According to GW (G0W0 from r2SCAN), Al8N7As in #42 has a calculated E_g (direct) of 2.200 eV. At the r2SCAN+D3(BJ) level, LaZnGeI in #166 (+3.6% biaxial strain in the (0001) plane) shows an energy difference ΔE with respect to the unstrained lattice of 21.76 meV atom⁻¹ and an average in-plane stress (σ_xx + σ_yy)/2 (tensile > 0) of 3.193 GPa. According to PBEsol, Zn2MgWO6 in #14 (remark: doubtful) has an average electron effective mass of 1.02 m0. At the HSE06 level, Rh7Al in Fm-3m (-2.25% biaxial strain in the (001) plane) shows a D(E) averaged from about 0.2 eV below to about 0.2 eV above E_F of 0.448 states/eV per atom. According to LDA, ReMoVSe5Te in #8 (+3.6% shear strain between [010] and [100]) has a calculated E_g (direct) of 0.854 eV. At the r2SCAN level, Pt3Rh2Al in #65 shows a bulk elastic modulus of 251 GPa. At the TASK level, La2AlInO6 in #148 (on the lattice of La2ScAlO6) shows a median optical transition energy E_med of 10.40 eV. At the PBEsol level, 6H-zinc sulfide (-1.5% uniaxial strain along [11-20]) shows a hole effective mass (harmonic mean over directions) of 0.427 m0, an energy difference ΔE with respect to the unstrained lattice of 1.357 meV atom⁻¹ and a stress along the uniaxial loading direction (positive for tension) of -1.443 GPa. In experiments on unstrained ZnS (phase not stated), the hole mass is 0.59 m_e.